First-principles data

r²SCAN gives WMn₂B₄(1 1 4) surface [Immm, no. 71] a work function Φ of 4.40 eV.

r²SCAN predicts that Co₂B(1 1 2) surface [I4/mcm, no. 140] has a work function Φ of 4.46 eV.

r²SCAN gives LaSnBi(1 3 1) surface [Cmcm, no. 63] a work function Φ of 3.72 eV.

r²SCAN gives Fe₅Co₄(1 1 0) surface [I4/mmm, no. 139] a work function Φ of 4.93 eV.

r²SCAN gives the (0001) face of xifengite (Fe₅Si₃) a work function Φ of 3.98 eV.

r²SCAN predicts that CoRuGa(213̄0) surface [P6₃/mmc, no. 194] has a work function Φ of 4.67 eV.

r²SCAN predicts that the (110) surface of Y2Ir2Si [C2/c] has a work function Φ of 2.73 eV.

r²SCAN predicts that the (10-12) surface of ScMgIn [P63/mmc] has a work function Φ of 3.87 eV.

r²SCAN gives Mn₂Al₅(101̄0) surface [P6₃/mmc, no. 194] a work function Φ of 4.33 eV.

r²SCAN predicts that CaIn₃(2 1 1) surface [Pm3̄m, no. 221] has a work function Φ of 3.56 eV.

r²SCAN predicts that the (110) surface of MnIn4 [Im-3m] has a work function Φ of 4.11 eV.

r²SCAN predicts that Ta₂BeSi(1 0 1̄) surface [P2₁/m, no. 11] has a work function Φ of 4.70 eV.

r²SCAN gives Hf₂NbIn(1 1 0) surface [Fm3̄m, no. 225] a work function Φ of 4.30 eV.

r²SCAN gives Hf₄CuSi₄(1 1 2) surface [C2/m, no. 12] a work function Φ of 4.24 eV.

r²SCAN gives the (001) surface of Sr2CuO2Se [P4/mmm] a work function Φ of 5.44 eV.

r²SCAN gives Fe₃Co₄Ge₂(112̄0) surface [P3̄m1, no. 164] a work function Φ of 4.75 eV.

r²SCAN predicts that MoRhP(1 1 2) surface [Pnma, no. 62] has a work function Φ of 4.58 eV.

r²SCAN gives MnAl₂Si(112̄0) surface [P6₃/mmc, no. 194] a work function Φ of 4.44 eV.

r²SCAN predicts that Zr₅AgBi₃(0001) surface [P6₃/mcm, no. 193] has a work function Φ of 3.30 eV.

r²SCAN gives ZrTa₃C₄(1 0 0) surface [I4/mmm, no. 139] a work function Φ of 3.32 eV.

r²SCAN predicts that the (110) surface of Ni3Si [Pm-3m] (no spin) has a work function Φ of 4.78 eV.

r²SCAN predicts that Ti₂CuSi₄(1 3 1) surface [Cmcm, no. 63] has a work function Φ of 4.49 eV.

r²SCAN predicts that the (112) surface of CuAl2-type Ta2Ni [I4/mcm] (no spin) has a work function Φ of 4.30 eV.

r²SCAN gives the (001) surface of Ti3MoRh [Cmcm] a work function Φ of 4.40 eV.

r²SCAN gives the (110) surface of LiIr2Si [Fm-3m] a work function Φ of 4.20 eV.

r²SCAN gives the (011) surface of Ta6Mo5Mn [Immm] a work function Φ of 3.89 eV.

r²SCAN predicts that the (100) surface of CaNi3Zn2 [Cmmm] (no spin) has a work function Φ of 3.82 eV.

r²SCAN gives Ta₃Al₂Si₄(1 3 1) surface [Fddd, no. 70] a work function Φ of 4.48 eV.

r²SCAN predicts that Ti₂Ta₃W(1̄ 2 1) surface [P1̄, no. 2] has a work function Φ of 4.75 eV.

r2SCAN+rVV10 gives MgRuSn₄(1 0 0) surface [I4/mcm, no. 140] a work function Φ of 4.22 eV.

r²SCAN predicts that NdNi₂Bi₂(1 1 2) surface [P4/nmm, no. 129] (no spin) has a work function Φ of 3.88 eV.

r²SCAN predicts that GdZnIn(112̄4) surface [P6₃/mmc, no. 194] has a work function Φ of 3.60 eV.